{"compound": "Ba6HfO8", "space_group": "Fm-3m", "method": "SevenNet-0 (machine-learned potential)", "energy of formation [eV per atom]": -2.79}
{"compound": "Cs2KRbAs6", "space_group": "Fmm2", "method": "r2SCAN+D4", "energy of formation [eV per atom]": -0.53}
{"compound": "orthorhombic KAu3Sn3", "space_group": "Pmmn, No. 59", "method": "TM", "remark": "doubtful: it includes the strain energy of another functional's geometry", "energy of formation [eV per atom]": -0.27}
{"compound": "orthorhombic AgSnCrSe3", "space_group": "Cmcm, No. 63", "method": "r2SCAN", "energy of formation [eV per atom]": -0.49}
{"compound": "monoclinic Ba4Sn3TeS12", "space_group": "Pm, No. 6", "method": "r2SCAN", "remark": "doubtful: it includes the strain energy of another functional's geometry", "energy of formation [eV per atom]": -1.20}
{"compound": "tetragonal K3In2Br5", "space_group": "I4/mmm, No. 139", "method": "OFR2", "remark": "doubtful: it includes the strain energy of another functional's geometry", "energy of formation [eV per atom]": -1.47}
{"compound": "tetragonal BaGeP2", "space_group": "I-42d, No. 122", "method": "MACE-MPA-0 (machine-learned potential)", "energy of formation [eV per atom]": -0.58}
{"compound": "monoclinic Zn3Hg5Se4Te4", "space_group": "Cm, No. 8", "method": "PET-OMAD-S+D3(BJ) (machine-learned potential)", "energy of formation [eV per atom]": -0.19}
{"compound": "trigonal FePd2O6", "space_group": "P-31m, No. 162", "system": "2D sheet, thickness 1 layer", "method": "r2SCAN+rVV10", "energy of formation [eV per atom]": -0.63}
{"compound": "triclinic Ag2AlGaSSe3", "space_group": "P1, No. 1", "method": "PBEsol", "energy of formation [eV per atom]": -0.53}
{"compound": "orthorhombic LaZnAl", "space_group": "Pnma, No. 62", "method": "SevenNet-l3i5 (machine-learned potential)", "energy of formation [eV per atom]": -0.47}
{"compound": "rhombohedral Co2Sb3", "space_group": "R-3c, No. 167", "method": "HSE06", "remark": "doubtful: it includes the strain energy of another functional's geometry", "energy of formation [eV per atom]": 0.03}
{"compound": "NiPd5InSn", "space_group": "Amm2", "method": "OFR2", "remark": "doubtful: it includes the strain energy of another functional's geometry", "energy of formation [eV per atom]": -0.38}
{"compound": "monoclinic In5S7", "space_group": "C2/m, No. 12", "method": "PET-MAD-S 1.6 (machine-learned potential)", "energy of formation [eV per atom]": -0.70}
{"compound": "monoclinic In3GaAl4Sb8", "space_group": "Pm, No. 6", "method": "r2SCAN", "energy of formation [eV per atom]": -0.23}
{"compound": "cubic FeCoGaSi", "space_group": "F-43m, No. 216", "method": "PET-OMat-S (machine-learned potential)", "energy of formation [eV per atom]": -0.31}